Simulation summary

When C8H12Cl6CuN4S2 in P-1, #2 is calculated with r2SCAN+rVV10, the mean Bader atomic volume of copper is 13.4 Å3, the mean Bader atomic volume of carbon is 9.1 Å3, the mean Bader atomic volume of nitrogen is 15.1 Å3, the mean Bader atomic volume of hydrogen is 4.5 Å3, the mean Bader atomic volume of sulfur is 24.1 Å3 and the mean Bader atomic volume of chlorine is 31.3 Å3.

When Tl2MnNp2Se6 in C2/m, #12 is calculated with r2SCAN+rVV10, the mean Bader atomic volume of thallium is 31.9 Å3, the mean Bader atomic volume of manganese is 13.2 Å3, the mean Bader atomic volume of neptunium is 20.2 Å3 and the mean Bader atomic volume of selenium is 33.8 Å3.